Relaxed structures from a DFT study of interstitial O near the interface of amorphous Al2O3 on amorphous InGaZnO4

They can include metastable forms and reference structures, such as a clean host or a free molecule. Learned potentials proposed many of the starting structures, and made any amorphous part.

A periodic cell (Al104Ga40In40O317Zn40, charge +1, net moment 1 μB), relaxed in HSE06:
541
Lattice="11 11 0 -11 11 0 0 0 25.6374" pbc="T T T"
O 7.592 9.413 0.237
O -3.407 9.452 0.184
O 0.303 9.923 0.183
O 0.304 20.965 0.242
Ga -2.689 3.754 0.299
In 2.623 14.958 0.404
In 2.588 3.973 0.479
O 5.731 7.14 0.633
O -5.267 7.187 0.619
Zn 6.874 11.171 0.626
Zn 3.517 11.583 0.648
O -1.913 16.465 0.625
Zn -4.155 11.139 0.715
Zn -7.447 11.602 0.667
In 3.606 7.499 1.049
In -7.351 7.576 1.029
In -1.561 9.105 1.009
O -2.006 5.327 1.077
O 1.411 7.712 1.104
Ga 5.686 16.299 1.056
O 1.504 18.839 1.134
In -1.561 20.111 1.074
In -0.037 6.148 1.165
O -5.151 14.245 1.155
O 5.81 14.206 1.155
Ga -5.263 16.295 1.173
O 3.831 16.425 1.238
O 3.859 5.387 1.278
O -2.934 16.836 1.338
In 0.194 17.258 1.305
O 3.343 9.842 1.538
Zn -0.006 13.96 1.458
O -1.936 14.102 1.513
O -1.923 2.684 1.618
Zn -0.016 2.912 1.625
O -7.602 9.861 1.564
O 0.247 12.033 1.604
O -7.924 13.251 1.646
O 2.987 13.25 1.611
O 0.413 0.983 1.747
Zn 1.473 9.644 1.785
Zn -9.483 9.775 1.831
O 0.919 4.488 2.198
O -5.215 11.33 2.345
O 5.826 11.277 2.315
O 0.819 15.495 2.271
O -2.215 10.611 2.418
O -1.355 7.57 2.495
O 8.843 10.543 2.523
Ga 5.852 13.098 2.557
Ga -5.169 13.159 2.582
O -1.24 18.526 2.563
O -4.62 5.559 2.841
Zn -2.556 5.808 2.924
O -6.665 7.733 3.046
Ga -0.643 11.336 3.031
O -4.744 16.602 3.02
O 4.239 7.742 3.061
Ga 10.392 11.316 3.109
Zn -2.567 17.097 3.332
O 0.396 9.767 3.442
In 4.269 9.906 3.422
Ga -8.149 13.055 3.442
Ga 2.858 13.051 3.418
Zn -2.144 13.98 3.438
Zn -2.145 2.863 3.527
In -6.701 9.906 3.462
O 0.462 20.766 3.511
O 1.017 6.728 3.698
O -3.756 13.064 3.739
O 1.132 17.743 3.65
O 7.183 13.027 3.82
Ga -0.279 8.017 3.933
O -6.382 13.677 3.908
O 4.622 13.655 3.857
Ga 1.319 4.885 3.989
Zn 5.021 15.667 3.982
Ga 1.377 15.887 3.998
Ga -0.145 19.029 3.986
In -3.608 10.947 4.106
O -8.076 11.369 4.103
O 2.884 11.357 4.062
Zn -6.061 15.684 4.096
Zn 2.824 7.155 4.247
In 7.392 10.89 4.154
Zn 2.951 18.122 4.249
O -1.7 4.557 4.26
In -4.964 7.347 4.266
O -1.712 15.613 4.315
O 1.643 3.02 4.388
In 5.917 7.344 4.356
O -4.939 9.404 4.389
O 6.007 9.392 4.399
O -0.877 12.518 4.417
O 1.699 14.025 4.412
O -0.885 1.463 4.51
O 3.159 5.221 4.619
O 3.239 16.193 4.559
O -3.092 6.912 4.98
Zn 1.598 10.213 5.007
O -8.007 8.839 5.113
O 2.945 8.852 5.132
Zn -9.333 10.226 5.056
O -3.165 17.905 5.082
O -2.243 10.11 5.467
O 8.754 10.061 5.536
Ga 5.692 13.389 5.508
O 6.176 15.187 5.526
Ga -5.372 13.408 5.574
O -4.846 15.182 5.614
Zn 0.102 2.966 5.689
O -0.389 8.152 5.728
Zn 0.118 13.989 5.659
O -0.363 19.098 5.762
O 0.806 4.925 5.899
O -4.465 11.889 5.901
O 6.559 11.86 5.943
O 0.867 15.938 5.878
In -2.759 5.019 5.953
In -2.76 15.943 6.048
O -5.928 6.853 6.103
O 5.001 6.848 6.178
In 2.734 4.067 6.422
In -1.245 11.6 6.438
In 2.788 15.024 6.362
In -2.364 8.262 6.544
In 9.762 11.542 6.519
O -6.93 13.33 6.617
O 4.118 13.31 6.578
In -2.324 19.237 6.637
Zn 0.25 6.577 6.715
O -10.166 10.749 6.737
O 0.804 10.769 6.707
Zn 0.283 17.538 6.76
In -7.119 8.303 6.927
O -1.301 2.599 7.046
In 3.807 8.32 6.953
O -1.338 13.665 6.971
Zn 2.703 11.952 7.139
O 1.448 2.559 7.216
Zn -8.316 11.953 7.162
O 1.452 13.556 7.193
O -6.859 10.404 7.295
O 4.126 10.411 7.313
Zn -5.371 5.408 7.378
O -1.635 6.344 7.359
Zn -5.398 16.415 7.436
O -1.605 17.29 7.393
O 1.693 7.726 7.622
In -4.647 10.835 7.647
O 1.746 18.698 7.606
In 6.357 10.821 7.686
O -3.574 4.452 7.782
O -3.951 8.836 7.786
O 7.047 8.816 7.832
Ga 0.795 9.349 7.918
O -3.602 15.45 7.871
Ga 0.821 20.304 7.916
O 3.958 4.501 8.035
O 3.989 15.498 7.982
O -2.568 11.446 8.108
O 8.427 11.418 8.178
In -2.927 13.556 8.519
In 8.073 13.572 8.514
O -4.94 12.891 8.643
O 6.073 12.895 8.643
Ga -6.613 13.725 8.587
Ga 4.409 13.729 8.55
O -0.876 20.029 8.612
O -0.884 9.089 8.666
In 0.25 14.041 8.84
In 0.223 3.031 8.851
Zn -2.457 5.536 9.008
O -6.801 8.334 9.021
O 4.162 8.35 9.046
O -7.681 12.165 9.132
O 3.314 12.198 9.13
Zn -2.434 16.509 9.06
Ga -7.118 10.225 9.188
Ga 3.864 10.246 9.204
O -5.088 6.128 9.269
O 5.877 6.134 9.309
O -9.032 9.768 9.352
O 1.949 9.801 9.352
O -0.048 12.11 9.546
O -0.042 1.089 9.554
O -1.578 3.812 9.64
Zn 2.231 7.623 9.6
In -4.701 8.154 9.635
O -1.563 14.775 9.632
Zn 2.263 18.607 9.576
In 6.263 8.154 9.663
O -5.298 10.383 9.769
O 5.678 10.402 9.796
In -1.637 10.908 9.938
O 1.66 3.903 10.036
In 9.346 10.952 10.024
O 1.698 14.914 10.004
Ga -1.016 18.905 10.136
O -2.684 7.081 10.223
Ga -1.022 7.923 10.166
Zn -9.345 11.502 10.164
Zn 1.643 11.527 10.177
O -2.673 18.057 10.237
Ga 4.671 5.297 10.396
O 0.473 6.938 10.406
O -6.5 14.436 10.394
O 4.535 14.447 10.362
Ga 4.712 16.305 10.376
O 0.49 17.93 10.385
Zn -4.871 12.222 10.55
Zn 6.117 12.265 10.558
O -2.917 12.474 10.578
O 8.069 12.529 10.598
O 3.193 6.438 10.785
O 3.223 17.438 10.766
Ga 2.849 3.024 11.216
Ga 2.888 14.024 11.178
O -1.254 9.395 11.321
O -1.249 20.373 11.297
In 1.191 5.342 11.621
In 1.237 16.349 11.592
In -1.818 2.86 11.749
O -8.829 12.411 11.733
O 2.173 12.44 11.738
In -1.831 13.814 11.733
O 5.878 8.489 11.95
O -7.618 9.366 11.864
O 3.368 9.372 11.869
O -5.552 5.943 12.03
O 5.429 5.936 12.047
Zn -3.455 6.283 11.977
Ga -6.768 7.527 11.989
Ga 4.209 7.524 11.998
O -5.105 8.496 11.957
Zn -3.472 17.26 11.975
O -5.731 12.213 12.245
O 5.239 12.227 12.245
O -0.072 14.716 12.169
O -0.062 3.706 12.261
O -2.893 4.528 12.403
Zn -6.01 10.332 12.438
Zn 4.983 10.339 12.418
O -2.877 15.509 12.405
O 2.837 4.27 12.532
O 2.861 15.266 12.498
O -0.881 1.09 12.783
O -0.843 12.142 12.842
Ga 0.939 1.255 13.079
Ga -1.205 8.942 13.12
Ga 0.98 12.308 13.121
Ga -1.21 19.916 13.094
O -2.697 7.758 13.213
O -2.715 18.749 13.202
Ga -8.722 9.103 13.341
O 0.546 8.287 13.447
Ga 2.283 9.125 13.362
Zn 4.355 15.909 13.445
O 0.54 19.247 13.414
Zn 4.356 4.893 13.456
O 3.262 7.363 13.535
O 3.267 18.344 13.517
O 0.594 5.617 13.663
Ga -5.048 13.035 13.702
Ga 5.93 13.043 13.701
O 0.632 16.576 13.663
Ga -4.306 8.436 13.77
Ga 6.677 8.43 13.763
O -3.194 13.19 13.803
O 7.782 13.185 13.78
O -9.494 10.727 13.932
Al -0.004 14.986 13.916
Al 0.06 3.997 14.047
O 1.548 10.776 13.95
O -5.118 14.834 14.028
O 5.873 14.844 14.029
Al -3.246 4.059 14.065
O -4.746 10.185 14.081
O 6.234 10.178 14.072
Al -3.238 15.059 14.074
O 1.015 2.539 14.338
O 1.022 13.636 14.364
O -1.511 9.931 14.614
O 9.486 9.924 14.578
Al 0.654 6.985 14.673
Al 0.662 17.959 14.652
O -1.552 3.81 14.841
In -1.689 12.055 14.818
In 9.294 12.057 14.785
O -1.52 14.871 14.852
O -3.521 5.577 15.041
O -7.897 9.22 15.111
O 3.111 9.231 15.131
O -3.532 16.57 15.053
O -5.252 7.603 15.218
O 5.752 7.601 15.229
Al -7.345 7.502 15.33
Al 3.649 7.504 15.343
O 4.136 5.693 15.361
O -5.668 12.446 15.381
O 5.312 12.445 15.379
O 4.142 16.695 15.358
O -0.792 7.234 15.63
O -0.796 18.213 15.584
Al -9.068 10.413 15.674
Al 1.958 10.444 15.689
Al -4.804 10.926 15.68
Al 6.176 10.923 15.672
O 3.082 3.392 15.845
Al -5.157 5.673 15.827
O 1.983 6.765 15.766
Al -5.166 16.678 15.844
O 1.984 17.762 15.753
O 3.074 14.408 15.872
Al -1.168 19.948 16.021
Al 1.412 2.514 16.088
O 0.679 4.255 16.132
Al 2.462 5.039 16.098
Al -2.357 6.486 16.066
Al -1.166 8.969 16.081
Al 1.393 13.54 16.13
Al 2.487 16.057 16.131
Al -2.348 17.466 16.062
O -3.168 11.299 16.239
O 7.819 11.299 16.212
O -8.771 11.979 16.313
O 2.243 12.015 16.327
O -0.471 1.86 16.448
O -2.812 8.239 16.367
O 8.207 8.226 16.373
O 0.471 9.669 16.385
O -0.469 12.884 16.43
Al -6.397 13.748 16.422
Al 4.598 13.753 16.428
O 0.701 15.27 16.411
O 0.45 20.634 16.393
Al -1.166 3.563 16.658
Al -1.15 14.581 16.696
O -5.459 9.75 16.799
O 5.537 9.741 16.8
O -5.248 15.088 16.796
O 5.759 15.086 16.779
Al -4.491 8.205 16.928
Al 6.525 8.211 16.93
O -2.068 5.126 17.194
O -2.918 13.793 17.23
O 8.085 13.784 17.234
O -2.067 16.134 17.214
O -7.017 7.672 17.284
O 3.965 7.66 17.297
O -4.336 6.378 17.359
O -4.339 17.382 17.374
Al -3.703 4.295 17.617
Al -3.699 15.305 17.625
O -8.286 10.134 17.689
O 2.729 10.165 17.699
Al -6.803 9.317 17.839
Al 4.192 9.306 17.847
Al -3.089 12.147 17.784
Al 7.904 12.131 17.769
O 2.538 5.199 17.867
O -6.725 12.889 17.915
O 4.306 12.922 17.941
O 2.597 16.233 17.89
O 1.538 2.557 18.066
Al 0.985 9.575 18.093
Al -8.386 12.018 18.145
O 1.53 13.535 18.122
Al 0.972 20.549 18.107
Al 2.642 12.05 18.161
Al 2.732 6.868 18.325
Al 2.773 17.892 18.345
O -0.681 3.494 18.494
O -0.814 9.072 18.541
Al 1.14 15.322 18.511
Al -0.115 1.774 18.635
Al 1.146 4.292 18.605
O 1.377 7.941 18.563
O -0.723 14.477 18.562
O 1.383 18.916 18.582
O -0.794 20.066 18.622
O -4.258 8.477 18.711
O 6.757 8.492 18.711
O -4.507 11.523 18.658
O 6.496 11.516 18.652
O 9.329 11.787 18.745
Al -0.1 12.791 18.733
O -10.13 11.19 18.831
O -1.667 11.808 18.769
O 0.118 5.734 18.865
O 0.858 11.18 18.872
O 0.102 16.721 18.934
Al -3.782 6.765 19.132
Al -3.785 17.784 19.141
Al -1.536 5.032 19.201
O -3.521 4.718 19.323
O -2.049 6.817 19.325
Al -0.298 7.418 19.264
O -3.532 15.705 19.342
Al -1.541 16.018 19.283
Al -0.305 18.412 19.308
Al -5.919 12.454 19.442
O -2.061 17.801 19.38
Al 5.131 12.491 19.475
O -6.427 9.346 19.618
O 4.562 9.33 19.63
Al -1.494 10.285 19.641
Al 9.482 10.291 19.669
Al -4.6 9.951 19.781
Al 6.39 9.951 19.794
O 3.455 6.734 19.939
O -7.641 11.812 19.887
O 3.352 11.863 19.889
O 3.528 17.755 19.936
O 1.859 4.237 20.328
O 5.945 6.379 20.322
O 1.912 15.251 20.275
O 0.443 1.903 20.439
O -5.008 6.37 20.356
O -5.088 13.805 20.386
O -2.983 10.141 20.494
O 7.996 10.16 20.518
O 0.457 12.891 20.517
O 6.013 13.776 20.454
Al -6.112 7.751 20.717
Al 4.851 7.752 20.728
Al -10.043 11.194 20.719
Al 0.989 11.167 20.745
Al -4.883 15.624 20.732
O -8.982 9.733 20.834
Al 6.182 15.601 20.776
O -1.221 4.696 20.933
O 2.089 9.725 20.854
Al 3.77 10.453 20.944
O -5.393 11.331 20.903
O 5.575 11.332 20.884
Al 2.944 5.457 21.03
O 0.131 7.441 20.988
Al -7.278 10.364 20.969
O -1.257 15.69 21.049
Al 2.987 16.463 21
O 0.1 18.454 21.03
O -0.542 10.328 21.078
O -0.576 21.389 21.108
O -4.772 8.76 21.441
Al 1.376 14.026 21.427
Al 1.288 2.992 21.457
O 6.214 8.759 21.452
O 4.374 4.566 21.619
O 4.403 15.552 21.607
Al -4.5 12.696 21.696
Al 0.074 5.753 21.793
Al 1.696 8.126 21.757
Al 6.624 12.633 21.809
Al 1.644 19.169 21.766
Al 0.136 16.765 21.85
O 3.634 8.201 22.006
O -7.332 8.36 21.957
Al -3.361 9.525 22.096
Al 7.607 9.589 22.141
O 1.928 17.34 22.102
O 1.839 6.244 22.15
O -2.811 13.164 22.166
O 8.284 13.324 22.248
O -3.829 15.762 22.233
O -3.794 4.829 22.299
Al -2.245 14.915 22.279
Al -2.11 4.171 22.381
O 2.744 13.395 22.43
O -9.991 11.466 22.529
O -8.31 13.45 22.462
O 0.434 3.949 22.632
O 1.016 11.381 22.56
O 0.645 15.063 22.607
Al -0.355 10.146 22.848
O -7.128 10.938 22.755
O 3.874 10.887 22.764
O -1.907 8.988 22.944
Al 4.172 14.327 22.862
Al -6.866 14.353 22.884
Al -0.392 21.255 22.884
O 7.005 11.082 23.003
O -1.928 20.069 23.021
O -1.175 5.891 23.099
O -3.91 11.007 23.083
O -5.418 13.326 23.088
O 5.636 13.368 23.113
O 0.793 8.779 23.26
Al 2.483 11.837 23.285
Al -8.525 11.865 23.291
O -0.83 17.03 23.298
O 0.765 19.873 23.286
O -5.943 6.48 23.549
O 5.119 6.444 23.585
Al -6.837 7.939 23.581
Al 4.196 7.886 23.622
Al -4.417 5.741 23.689
Al -5.645 10.837 23.722
Al 5.367 10.801 23.719
Al -2.588 12.196 23.684
Al -4.36 16.699 23.659
Al -1.688 7.408 23.762
Al -1.598 18.476 23.815
Al 8.706 12.722 23.873
O -1.712 14.664 23.998
O -1.072 11.393 24.101
O -1.69 3.534 24.207
O -3.395 7.133 24.166
O -5.617 9.135 24.227
O 5.423 9.093 24.234
O 10.006 11.543 24.187
Al 0.037 15.144 24.226
O -3.319 18.075 24.183
Al 0.093 3.954 24.323
O -6.957 14.452 24.646
O 4.083 14.464 24.628
O 2.859 19.075 24.725
O 2.875 8.028 24.754
Al 1.077 8.371 24.997
O -8.845 11.583 24.956
O 2.122 11.635 24.951
Al 5.729 13.625 24.999
Al -5.314 13.663 24.997
O -4.304 15.46 24.966
Al 1.087 19.464 25.019
O -4.306 4.608 25.098
Al -4.419 8.199 25.146
O -3.482 12.843 25.095
O 1.006 5.145 25.221
O -0.715 7.656 25.224
Al 6.611 8.142 25.162
O -5.791 11.815 25.213
O 5.19 11.79 25.202
O 7.502 12.943 25.178
O 0.432 13.637 25.181
O 0.568 2.598 25.346
O 1.02 16.15 25.319
O -0.684 18.724 25.335
Al 0.381 11.795 25.389
Al 0.445 0.778 25.491
Ga -2.726 14.542 25.583
